Simulation summary

- the reaction Al(dmap)I2* → AlI2* + dmap* on Al/Ni-terminated NiAl(110), dmap: 1-dimethylamino-2-propoxide: harmonic transition-state theory on rev-vdW-DF2 (remark: this method missed its lab check on barriers; the barrier may be far too high, as the path may not begin at the reactant's lowest pose; DFT didn't follow the whole path) lg(k_rev/s⁻¹) at 300 °C, site-normalised, unit coverages 8.0, log10 of the reaction probability per gas-surface collision at 300 °C -0.1
- surface reaction Al(CH3)3(ads) + RuCl4(ads) → Al(CH3)3Cl(ads) + RuCl3(ads) on Al-terminated RuAl(100): harmonic transition-state theory on RPBE//rev-vdW-DF2 (remark: an adsorbate has partly split; a bond is so stretched that an adsorbate may be little more than its pieces; close to its periodic image, so may depend on the cell's size; further bonds break past the saddle) lg(k_rev/s⁻¹) at 300 °C, site-normalised, unit coverages 1.0
- reaction Rh(C2H4)2(Cp)* → Rh(cyclo[CCHCHCHCH])(C2H4)2* + H* on Al/Rh-terminated RhAl(110): harmonic transition-state theory on RPBE//rev-vdW-DF2 lg(k_rev/s⁻¹) at 300 °C, site-normalised, unit coverages 6.1, log10 of the reaction probability per gas-surface collision at 300 °C -13.3
- the reaction Nb(CH3)3Cl2* + H* → Nb(CH3)2Cl2* + CH4* on Si-terminated NbSi2(10-12): harmonic transition-state theory on rev-vdW-DF2 (remark: this method missed its lab check on barriers; the surface itself rearranges) lg(k_rev/s⁻¹) at 300 °C, site-normalised, unit coverages -7.3
- surface step CH3CH2C(O)CHCHCHCH* + O* → CH3CHC(O)CHCHCHCH* + OH* on the (111) face of nickel: harmonic transition-state theory on rev-vdW-DF2 (remark: this method missed its lab check on barriers; close to its periodic image, so may depend on the cell's size; the barrier may be too low, as DFT didn't follow the whole path) lg(k_rev/s⁻¹) at 300 °C, site-normalised, unit coverages 7.0
- decomposition of adsorbed SiF3N(CH3)2 to adsorbed SiF2N(CH3)2 and adsorbed F on the silicon-terminated (10-11) face of hexagonal MoSi2: harmonic transition-state theory on RPBE//rev-vdW-DF2 lg(k_rev/s⁻¹) at 300 °C, site-normalised, unit coverages -1.7, log10 of the reaction probability per gas-surface collision at 300 °C -21.9
- reaction Pt(MeCp)(CH3)2* → Pt(CH3)2* + (MeCp)* on Si-terminated PtSi(011) (axes b < a < c): harmonic transition-state theory on rev-vdW-DF2 (remark: this method missed its lab check on barriers; a pose with a barely broken bond is lower; the barrier may be far too high, as the path may not begin at the reactant's lowest pose) lg(k_rev/s⁻¹) at 300 °C, site-normalised, unit coverages 0.5
- OH_ads → H_ads + O_ads on TaSi2(10-12), Si-terminated: harmonic transition-state theory on optB88-vdW//rev-vdW-DF2 (remark: the same calculation in rev-vdW-DF2 missed its lab check on barriers; the surface itself rearranges) lg(k_rev/s⁻¹) at 300 °C, site-normalised, unit coverages -0.4
- reaction Al(acac)(CH3)2* → Al(CH3)2* + acac* on Rh(111), acac: acetylacetonate: harmonic transition-state theory on rev-vdW-DF2 (remark: this method missed its lab check on barriers) lg(k_rev/s⁻¹) at 300 °C, site-normalised, unit coverages 10.7, log10 of the reaction probability per gas-surface collision at 300 °C 0.0
- the reaction NH3* + I* → NH2* + HI* on Al-terminated γ-TiAl(110): harmonic transition-state theory on RPBE//rev-vdW-DF2 (remark: only an estimate, as no saddle converged) lg(k_rev/s⁻¹) at 300 °C, site-normalised, unit coverages 9.7
- reaction Al(hfac)(CH3)2* → Al(CH3)2* + hfac* on Al-terminated θ-CuAl2(001), hfac: hexafluoroacetylacetonate: harmonic transition-state theory on optB88-vdW//rev-vdW-DF2 (remark: the same calculation in rev-vdW-DF2 missed its lab check on barriers; the surface itself rearranges) lg(k_rev/s⁻¹) at 300 °C, site-normalised, unit coverages 8.6
- the reaction Al(Me-amd)I2* → Al(Me-amd)I* + I* on Al/Sc-terminated Al3Sc(111), Me-amd: N,N'-dimethylacetamidinate: harmonic transition-state theory on RPBE//rev-vdW-DF2 lg(k_rev/s⁻¹) at 300 °C, site-normalised, unit coverages 6.4, log10 of the reaction probability per gas-surface collision at 300 °C -5.4
- reaction Mo(C6H6)2* → Mo(cyclo[CCHCHCHCHCH])(C6H6)* + H* on Mo(110) precovered with 11.4 O per nm², 1.75 nm² cell: harmonic transition-state theory on rev-vdW-DF2 (remark: this method missed its lab check on clean surfaces' barriers; the layer rearranges into a higher form than its reference, and a lower one may exist; the layer has a lower arrangement that the search missed; the barrier may be too high, as the path starts above the reactants' lowest state) lg(k_rev/s⁻¹) at 300 °C, site-normalised, unit coverages -8.8
- conversion of adsorbed Al(CH3)2 and adsorbed CoCl2 into adsorbed Al(CH3)2Cl and adsorbed CoCl on Al/Co-terminated CoAl(110): harmonic transition-state theory on RPBE//rev-vdW-DF2 (remark: the program warned about an electronic state; the saddle has no imaginary mode on a rigid slab; close to its periodic image, so may depend on the cell's size; a lower path, on which other bonds change too, may exist; the barrier may be too low, as DFT didn't follow the whole path) lg(k_rev/s⁻¹) at 300 °C, site-normalised, unit coverages 2.7
- surface reaction MoO2(NH)Br(ads) → MoO2NBr(ads) + H(ads) on the Mo/N-terminated (001) plane of β-Mo2N: harmonic transition-state theory on rev-vdW-DF2 (remark: this method missed its lab check on barriers) lg(k_rev/s⁻¹) at 300 °C, site-normalised, unit coverages 1.5
- the reaction Si2H6* → 2 SiH3* on Si-terminated C54-TiSi2(111) precovered with 8.8 Si per nm², 1.36 nm² cell: harmonic transition-state theory on RPBE//rev-vdW-DF2 lg(k_rev/s⁻¹) at 300 °C, site-normalised, unit coverages -4.6, log10 of the reaction probability per gas-surface collision at 300 °C -14.9
- the reaction SiFI2* → SiI2* + F* on Ni-terminated δ-Ni2Si(100) (axes b < a < c): harmonic transition-state theory on optB88-vdW//rev-vdW-DF2 (remark: the same calculation in rev-vdW-DF2 missed its lab check on barriers; a bond is so stretched that an adsorbate may be little more than its pieces) lg(k_rev/s⁻¹) at 300 °C, site-normalised, unit coverages 3.8
- the reaction cyclo[C(CH2CH3)(SiCl3)CHCHCHCH]* → (EtCp)* + SiCl3* on Ru/Si-terminated CsCl-type RuSi(110): harmonic transition-state theory on RPBE//rev-vdW-DF2 (remark: a much lower path may exist) lg(k_rev/s⁻¹) at 300 °C, site-normalised, unit coverages -9.5, log10 of the reaction probability per gas-surface collision at 300 °C -26.2
- decomposition of adsorbed BHOH to adsorbed BH and adsorbed OH on the Ru(0001) surface: harmonic transition-state theory on rev-vdW-DF2 (remark: this method missed its lab check on barriers) lg(k_rev/s⁻¹) at 300 °C, site-normalised, unit coverages 5.8
- bond scission in SiClI3* yielding SiClI2* + I* on Si-terminated TiSi(210) (axes chosen so that b < c < a): harmonic transition-state theory on optB88-vdW//rev-vdW-DF2 (remark: the same calculation in rev-vdW-DF2 missed its lab check on barriers; it probably has a faster way to split) lg(k_rev/s⁻¹) at 300 °C, site-normalised, unit coverages 4.3, log10 of the reaction probability per gas-surface collision at 300 °C 0.0
- Ta(NH)Cl4* → TaCl4* + NH* on TaN(10-11) (ε phase, N-term.): harmonic transition-state theory on rev-vdW-DF2 (remark: this method missed its lab check on barriers; the barrier may be far too high, as the path may not begin at the reactant's lowest pose) lg(k_rev/s⁻¹) at 300 °C, site-normalised, unit coverages -5.8
- the reaction CH3OH* + O* → CH3O* + OH* on W(110): harmonic transition-state theory on r²SCAN+rVV10//rev-vdW-DF2 (remark: the same calculation in rev-vdW-DF2 missed its lab check on barriers) lg(k_rev/s⁻¹) at 300 °C, site-normalised, unit coverages 8.9
- elementary step CH3CHCH2* → CH2CHCH2* + H* on CoSi(100) (Co/Si termination, Si precoverage 15.4 nm⁻²), 1.17 nm² cell: harmonic transition-state theory on optB88-vdW//rev-vdW-DF2 (remark: the same calculation in rev-vdW-DF2 missed its lab check on clean surfaces' barriers; the surface itself rearranges; the layer rearranges into a higher form than its reference, and a lower one may exist; the barrier may be too high, as the path starts above the reactants' lowest state) lg(k_rev/s⁻¹) at 300 °C, site-normalised, unit coverages -1.7
- AlH(N(CH3)3)* → AlH* + N(CH3)3* on the Ir(111) surface: harmonic transition-state theory on optB88-vdW//rev-vdW-DF2 (remark: the same calculation in rev-vdW-DF2 missed its lab check on barriers; the barrier may be far too high, as the path may not begin at the reactant's lowest pose) lg(k_rev/s⁻¹) at 300 °C, site-normalised, unit coverages 6.7